Calculated properties

hybrid DFT (HSE06) predicts that Mg on Al's site next to Y on Al's site in wurtzite AlN [P63mc] (in its lowest form at each charge) (remark: not checked against measurements) has a change in charged-state formation energy at EF = VBM, q = +1, hydrostatic ΔV/V = -1.5% of 334 meV, a change in charged-state formation energy at EF = VBM, q = +1, hydrostatic ΔV/V = +1.5% of -329 meV, an E_form(ε_biax = -2%) − E_form(ε_biax = 0), (001) plane, q = +1, EF = EV of 637 meV, a formation energy at -1% strain under [100] uniaxial stress relative to the unstrained crystal, charge state +1, energetically most favourable orientation, Fermi level at the valence band maximum of 85 meV and a formation energy at +1% strain under [100] uniaxial stress relative to the unstrained crystal, charge state +1, energetically most favourable orientation, Fermi level at the valence band maximum of -142 meV.